At the GGA-PBEsol level, a random distribution of Al on the Hf sublattice of Al3 Hf1 (space group I4/mmm) (D0₂₂ structure, 6.2 defects per 100 lattice sites, i.e. 25% of the Hf sublattice) shows a typical Hf–Hf nearest-neighbor distance of 3.91 angstrom, a typical dNN(Hf→Al) of 2.78 angstrom and a typical Al–Al nearest-neighbor distance of 2.77 angstrom.